Computed values

| crystal | system | functional | remark | isotropic component of the boron-11 hyperfine interaction [MHz] | dipolar hyperfine coupling T of ¹¹B (A∥ = a_iso + 2T) [MHz] |
|---|---|---|---|---|---|
| h-BN | complex of carbon incorporated on the boron sublattice and the hydrogen interstitial (C_B–H_i), at the measured lattice, charge +1, spin 1/2, about C3v symmetry, nucleus: B with 3 N at 1.44 to 1.47 Å, 2.37 Å from the atom with the most spin, mean of 3 alike | HSE06 | this charge is never the stable one; in a test radical the isotropic part was over 25% off the all-electron value | -2.79 | 0.75 |